Calculated properties

Formula	Space group	Case	Theory	Remark	Result
LiTlCl2	Cmcm, #63	+3% biaxial strain parallel to (010), zero out-of-plane strain	r2SCAN	-	strain energy Es 6.606 meV/atom; mean in-plane normal stress in the tension-positive convention 1.286 GPa
BaY	P-3m1, #164	-	WC	doubtful	avg. Fermi velocity vF 1.983 10⁵ m/s
SrCaIn4O8	F-43m	-	PBEsol	-	electron effective mass m* 0.30 m_e
CrCdAlF6	P312, #149	-	SevenNet-l3i5 (machine-learned potential)	doubtful: it relaxed to a cell whose proportions differ from the given one's by over 8%	minimum optical phonon frequency ω_min at the Γ point (imaginary modes negative) 24.30 cm⁻¹
Nb2TiSiC4	P3m1, #156	under +4.5% shear between [1-100] and [0001]	PBEsol	without LO-TO splitting	highest-frequency Γ mode without LO–TO splitting 706 cm⁻¹
Li2BaCaAs2	P-3m1, #164	-	PBEsol	-	electron effective mass m* 0.42 m_e
Nb3Ru	Fm-3m, #225	P = 10 GPa	HSE06	-	mean atomic volume 16 Å³/atom
HfZrCSb	P-6m2, #187	-	HSE06	-	DOS within ~0.2 eV of EF 0.400 states/eV per atom